Calculated properties

ZnGaCr$_4$Se$_8$ (F-43m, #216)
functional: DFT-r2SCAN
spontaneous magnetization: 0.50 T
spin polarization at the Fermi level: 87 %

Mg$_6$CrO$_8$ (Fm-3m, #225)
functional: r2SCAN+U
spontaneous magnetization: 0.16 T

Ta$_2$FeRu (Fm-3m, #225)
functional: DFT-r2SCAN
spontaneous magnetization: 0.32 T
spin polarization at the Fermi level: 50 %

K2MnBr5 (I4mm)
functional: r2SCAN+U+rVV10
spontaneous magnetization: 0.18 T

Sr3RhTiO7 (I4mm)
functional: DFT-r2SCAN
spontaneous magnetization: 0.082 T
spin polarization at the Fermi level: -91 %

YScMg$_2$ (P4/mmm, #123)
functional: DFT-r2SCAN
spontaneous magnetization: 0.047 T
spin polarization at the Fermi level: 16 %

Ti11Co4Pt9 (P2/m)
functional: DFT-r2SCAN
spontaneous magnetization: 0.075 T
spin polarization at the Fermi level: 7 %

V$_2$O(PO$_4$)$_2$ (Pnma, #62)
functional: r2SCAN+U
spontaneous magnetization: 0.14 T

C13H12ClCuN9S (Cmc21)
functional: r2SCAN+rVV10
spontaneous magnetization: 0.031 T

TiVMoPt (F-43m, #216)
functional: DFT-r2SCAN
spontaneous magnetization: 0.20 T
spin polarization at the Fermi level: 77 %

MnCr$_2$Se$_4$ (Fd-3m, #227)
functional: DFT-r2SCAN
spontaneous magnetization: 0.85 T

Fe14CoIr (Cmmm)
functional: DFT-r2SCAN
spontaneous magnetization: 2.46 T
spin polarization at the Fermi level: -56 %

Ti$_3$PdO (Pm-3m, #221)
functional: DFT-r2SCAN
spontaneous magnetization: 0.17 T
spin polarization at the Fermi level: 52 %

NiPd$_3$Cu$_4$ (Immm, #71)
functional: DFT-r2SCAN
spontaneous magnetization: 0.095 T
spin polarization at the Fermi level: -50 %

Ba$_2$Rh$_2$SnSi (P4mm, #99)
functional: r2SCAN+rVV10
spontaneous magnetization: 0.052 T
spin polarization at the Fermi level: -39 %

K$_2$Zn$_3$AcF$_{12}$ (R-3m, #166)
functional: DFT-r2SCAN
spontaneous magnetization: 0.043 T
spin polarization at the Fermi level: -100 %

orthorhombic perovskite GdCoO$_3$
functional: r2SCAN+U
spontaneous magnetization: 0.77 T

PaTcPO (P4/nmm)
functional: DFT-r2SCAN
spontaneous magnetization: 0.15 T
spin polarization at the Fermi level: -48 %

Sc2Ni9Cu (P4/mmm)
functional: DFT-r2SCAN
spontaneous magnetization: 0.26 T
spin polarization at the Fermi level: -71 %

C$_8$H$_8$Br$_2$N$_4$O$_2$Re (C2/c, #15)
functional: r2SCAN+rVV10
spontaneous magnetization: 0.037 T

CsMnTiBr$_6$ (C2, #5)
functional: r2SCAN+U+rVV10
spontaneous magnetization: 0.21 T

MgMnAlS$_4$ (Imma, #74)
functional: DFT-r2SCAN
spontaneous magnetization: 0.35 T
spin polarization at the Fermi level: 100 %

FeCrTeO6 (P42nm)
functional: r2SCAN+U
spontaneous magnetization: 0.24 T

Pd$_2$Pt (P-3m1, #164)
functional: DFT-r2SCAN
spontaneous magnetization: 0.31 T
spin polarization at the Fermi level: -47 %